Computed values

r2SCAN+rVV10 gives La in place of Hf paired with a vacancy of O at the head-to-tail 90° domain wall on (011) in polar orthorhombic (Pca21) HfO2 (a twin that exchanges b and c, by the operation (a,c,b), charge +1, defect at (0, 0, 0) and (0.25, -0.25, -0.25) of the non-polar parent's cell, 3-fold O site, one defect per 74 Å² of wall) (remark: not checked against measurements; the periodic cell distorts the wall's potential step; the wall slides freely from some places; uncorrected for its images' field, which can attract the wall) a binding energy to the wall (positive if they attract) of 0.683 eV.

PBEsol on r2SCAN+rVV10 geometries predicts that a vacancy of oxygen at the 180-degree domain wall on (100) in polar orthorhombic (Pca21) Hf0.5Zr0.5O2 (with the tetragonal pattern reversed and the polar layers in register, cations ordered in planes that alternate along c, charge +2, defect at (0.25, 0.25, 0.25) of the non-polar parent's cell, 4-fold O site, one defect per 51 Å² of wall) (remark: not checked against measurements; the wall slides freely from some places; uncorrected for its images' field, which can attract the wall) has a binding energy to the wall (positive if they attract) of 0.303 eV.

PBEsol on r2SCAN+rVV10 geometries predicts that S(O) substitutional point defect at the 180° domain wall with (010) wall plane in FE orthorhombic Pca2_1 Hf0.5Zr0.5O2 (with the tetragonal pattern reversed and the polar layers in register, which is locally Pbca, cations ordered in planes that alternate along c, charge 0, defect at (0.25, 0.75, 0.25) of the non-polar parent's cell, 3-fold O site, one defect per 53 Å² of wall) (remark: not checked against measurements) has a binding energy to the wall (positive if they attract) of 0.061 eV and a size of its energy difference between the two domains of 0.000 eV.

HSE06 on r2SCAN+rVV10 geometries predicts that a proton bound to O at the head-to-tail 90° domain wall on (101) in tetragonal PbTiO3 (charge +1, defect at (0.5, 0.5, 0) of the non-polar parent's cell, one defect per 89 Å² of wall) (remark: not checked against measurements; the periodic cell distorts the wall's potential step; uncorrected for its images' field, which can attract the wall) has a binding energy to the wall (positive if they attract) of 0.137 eV and a size of its energy difference between the two domains of 0.045 eV.

LDA on r2SCAN+rVV10 geometries predicts that Sr in place of Al at the 180° domain wall on (11-20) in wurtzite AlN (the armchair inversion boundary, charge -1, one defect per 107 Å² of wall) (remark: not checked against measurements; a deeper place may be missing; uncorrected for its images' field, which can attract the wall) has a binding energy to the wall (positive if they attract) of 0.052 eV.

PBEsol on r2SCAN+rVV10 geometries predicts that wurtzite AlN with Si replacing Al at the 180° domain wall on (21-30) (an IDB* with a kink every 2½ cells, whose step moves those kinks, at +2% biaxial strain across the polar axis, charge +1, one defect per 82 Å² of wall) (remark: not checked against measurements; uncorrected for its images' field, which can attract the wall) has a binding energy to the wall (positive if they attract) of 0.079 eV and a size of its energy difference between the two domains of 0.000 eV.

LDA on r2SCAN+rVV10 geometries predicts that an Al_Zr + V_O complex at the (010)-plane 180° domain wall in Pca2₁ orthorhombic ZrO2 (with the tetragonal pattern reversed and the polar layers in register, which is locally Pbca, charge +1, defect at (0, 0, 0) and (-0.25, -0.25, 0.25) of the non-polar parent's cell, 3-fold O site, one defect per 54 Å² of wall) (remark: not checked against measurements; uncorrected for its images' field, which can attract the wall) has a binding energy to the wall (positive if they attract) of 0.035 eV and a size of its energy difference between the two domains of 0.001 eV.